Calculated properties

* Co2TaAl intermetallic (P4/mmm, tetragonal), same cell size and shape as Ti2TaAl: PBEsol+SOC total magnetic moment per atom 0.5 μB/atom [lab value: unstrained Co2TaAl (phase not stated): saturation moment per atom = 0.375 μB (at 4.2 or 5 K)]
* Co3 Ge1 Te4 (I-42m, tetragonal), spin-polarized, FM: optPBE-vdW total magnetic moment per atom 0.7 μB/atom